Computed values

Crystal  System  Method  Remark  Calculated mean energy of the second-lowest Se p level in the gap (above the valence band edge) [eV]  Calculated bottom of the second-lowest Se p level in the gap (above the valence band edge) [eV]  Calculated top of the second-lowest Se p level in the gap (above the valence band edge) [eV]  Filling of the second-lowest Se p level in the gap [%]  Share on Se of the second-lowest Se p level in the gap [%]
tetragonal SnO<sub>2</sub> (P42/mnm) with 3.12% of the O atoms replaced by Se (1.7×10²¹ cm⁻³)  periodic neutral dopants, r2SCAN lattice of the undoped material, dopant site symmetry m, SOC not included  HSE06 on r2SCAN geometries  not checked against measurements; another form is close in energy, and other methods may prefer it  1.07  1.03  1.10  100  49